DFT results

| crystal | space group | case | method | remark | result |
|---|---|---|---|---|---|
| Al2SeSTe | #9 | - | DFT-PBEsol | - | isotropic aggregate VS 2.236 km s⁻¹; Debye temperature from elastic constants 247.3 K |
| MnAu5Cu intermetallic | #123 | neutral Cu-on-Au antisite defect (Cu_Au) (11-fold site), supercell size: 28 atoms | DFT-PBEsol | - | average DOS within approximately ±0.4 eV of the Fermi level 0.326 states/eV per atom; spin polarization near the Fermi level -22.22 %; net spin magnetization integrated over the cell 18.64 μ_B; maximum local spin moment 4.237 μ_B |
| Ga6P5Sb | #156 | - | DFT (r2SCAN) | - | a 3.920 angstrom; c 19.45 angstrom |
| zirconium rhodium germanide ZrRh6Ge4 | #187 | neutral Zr-on-Ge antisite defect (Zr_Ge) (9-fold site), supercell size: 33 atoms | DFT-PBEsol | - | average DOS within approximately ±0.4 eV of the Fermi level 0.475 states/eV per atom |
| platinum palladium germanide PtPdGe4 | #166 | neutral Ge-on-Pd antisite defect (Ge_Pd), supercell size: 24 atoms | BEEF-vdW | - | average DOS within approximately ±0.4 eV of the Fermi level 0.420 states/eV per atom |
| Cu2GeS3 (010) surface | #44 | d_slab = 22.1 Å | r2SCAN+SOC | doubtful: it includes the strain energy of another functional's geometry | surface energy σ 0.38 J/m^2 |
| HCoOCl (11-20) surface | #186 | d_slab = 4.9 Å | DFT (r2SCAN) | - | net spin moment 0.75 μB per atom |
| silver gallium bismuth sulfide Ag3GaBi3S8 | #166 | neutral Ga-on-Ag antisite defect (Ga_Ag), supercell size: 30 atoms | DFT (r2SCAN) | - | average DOS within approximately ±0.4 eV of the Fermi level 0.067 states/eV per atom |
| TiV5 intermetallic | #65 | (100) facet, d_slab = 6.5 Å | DFT (r2SCAN) | - | avg. NN distance rNN 2.534 angstrom; geometric slab thickness excluding atomic radii 4.277 angstrom; minimum atomic pair distance r_min 2.494 angstrom |
| Mg9AlPd4Cu2 | Cm | middle pair | DFT (r2SCAN) | - | average DOS within approximately ±0.4 eV of the Fermi level 0.320 states/eV per atom; defect–defect interaction energy (negative if attractive) 0.005 eV |
| Nb5Mo4Ru intermetallic | #123 | - | DFT-PBEsol | - | B0 236 GPa |
| Hf4PdPtNi2Si4 | #6 | - | DFT (LDA) | - | electron effective mass 0.82 m_e |